HISS predicts that the (110) surface of Rb1 S1 Tl1 in #12 (12.6 Å thick film) has an electron affinity χ of 2.07 eV.
PET-MAD-S 1.6+D3(BJ) (machine-learned potential) predicts that As1 Li1 Rb2 in #63 has a formation energy per atom of -0.57 eV/atom.
DFT (LDA) gives Cd2 S1 Se1 in #115 (remark: doubtful: it includes the strain energy of another functional's geometry) an enthalpy of mixing ΔH_mix from the F-43m end members CdS and CdSe of 5.646 meV/atom.
B1WC predicts that a Cs-on-Fr substitution (Cs_Fr) in Fr1 Te2 V1 in #15 (25% Cs-doped) (remark: doubtful) has a computed max. energy gap near E_F of 0.941 eV and a computed energy gap between occupied and unoccupied states of 0.941 eV.